DFT results

ordered Ge$_{0.25}$Si$_{0.75}$O$_{2}$ (C2), [010] axis strained uniaxially by +0.8%
functional: rigid-ion Morse (force field)
volume: 14.7 Å³/atom

Sc2AlGaO6 (Cm)
functional: WC
remark: doubtful: it includes the strain energy of another functional's geometry
formation energy: -3.05 eV/atom

ordered YSc$_{0.5}$Al$_{0.5}$N$_{2}$ (Pmm2)
functional: r²SCAN
remark: doubtful: it includes the strain energy of another functional's geometry
formation energy: -1.64 eV/atom

InO$_{3}$Sc (Cm)
functional: PBEsol
formation energy: -2.62 eV/atom

CFe$_{2}$NiTa$_{3}$ (Fd$\bar{3}$m)
functional: PBE
formation energy: -0.31 eV/atom

CrSi (P2$_{1}$3), biaxially strained by +3% in the (001) plane
functional: PBE
density of states within about 0.2 eV of the Fermi level: 1.160 states/eV per atom

NbO$_{4}$Y (I$\bar{4}$m2)
functional: SevenNet-l3i5 (machine-learned potential)
formation energy: -2.99 eV/atom

GeNiPtSi (P2$_{1}$), [100] axis strained uniaxially by -2.25%
functional: PET-OMat-S (machine-learned potential)
volume: 14.4 Å³/atom

MgO (P4$_{2}$/mnm), at the lattice parameters of ZnO
functional: r²SCAN
bulk modulus: 118 GPa
experimental value: unstrained MgO (Fm-3m): bulk modulus 162.2 GPa (298 K, isothermal)

B6N5P (Amm2)
functional: rev-vdW-DF2
remark: doubtful
hole mass (harmonic mean over directions): 0.435 m_e

LiMg2O4 (Imma)
functional: r²SCAN
volume: 9.7 Å³/atom

GaInO$_{3}$ (Cm), [010] axis strained uniaxially by +1.5%
functional: PET-OMAD-S (machine-learned potential)
energy relative to the unstrained cell: 1.707 meV/atom
uniaxial stress, positive in tension: 3.050 GPa

Ge$_{2}$P$_{3}$Si, isolated sheet, biaxial strain ε$_{∥}$ = +1.5%
functional: HSE06@PBE
ionization potential: 6.06 eV

BHf$_{4}$Mo$_{2}$N (P$\bar{3}$m1)
functional: RPBE
density of states within about 0.2 eV of the Fermi level: 0.951 states/eV per atom

Sr6CGeO2 (Imm2)
functional: BLYP+D3(BJ)
volume: 23.6 Å³/atom

Ti2GaAl (P4/mmm), +1.5% biaxial strain in the (001) plane
functional: PBE
calculated band gap: 0.00 eV

ScN (Fm-3m), on the lattice of InN
functional: rev-vdW-DF2
shear modulus (Hill average): 103.2 GPa
Young's modulus (Hill average): 234.2 GPa
elastic constant C11: 186.6 GPa
elastic constant C12: 67.02 GPa
elastic constant C44: 148.8 GPa

O$_{2}$SnZn (P4mm)
functional: PBEsol+D3
calculated smallest direct gap: 1.746 eV

AlBrCuP, isolated sheet, biaxial strain ε$_{∥}$ = -1%
functional: LDA
calculated band gap: 0.00 eV

HfN$_{2}$Ta (P$\bar{6}$m2)
functional: PW91
density of states within about 0.2 eV of the Fermi level: 0.322 states/eV per atom
mean Fermi velocity: 4.919 10⁵ m/s

FeLaO$_{6}$Sc$_{2}$ (R32)
functional: PBE
formation energy: -2.81 eV/atom

ordered PbS$_{0.6}$Te$_{0.4}$ (I4/mmm), biaxially strained by +1.5% in the (110) plane
functional: PBEsol
calculated band gap: 0.00 eV

Al$_{2}$Th$_{3}$ (P4/mbm)
functional: PBEsol
lowest optical phonon at the zone centre (negative if imaginary): 42.98 cm⁻¹

GeNi$_{6}$Si$_{2}$ (P$\bar{6}$), at a pressure of 9 GPa
functional: PBEsol
lattice constant a: 6.372 Å
lattice constant c: 2.698 Å
density: 8.418 g/cm³
mean distance to the nearest neighbour: 2.310 Å
mean distance from the Ni site to its first shell of neighbours: 2.430 Å